{"formula": "Mo", "sg": "Im-3m", "case": "cleavage through a sheet of Sn on Mo sites in the (100) plane, 2.52 Sn per nm² or 1 per 4 primitive cells of the plane, neutral cell, cut between atomic planes 1.58 Å apart", "xc": "r2SCAN", "remark": "not checked against measurements; r2SCAN probably overstates the clean faces' magnetism", "relaxed work of separation (both faces together) [J/m²]": 5.63}
{"formula": "molybdenum phosphide (MoP)", "sg": "P-6m2, #187", "case": "mode I cleavage on (10-10), WC-type structure, cut between atomic planes 1.87 Å apart, with P outermost on one side and Mo on the other, reconstructed in a cell of 6.36 × 6.47 Å", "xc": "r2SCAN", "remark": "not checked against measurements; r2SCAN probably overstates the clean faces' magnetism", "relaxed work of separation (both faces together, for the lowest structure found in r2SCAN) [J/m²]": 4.04}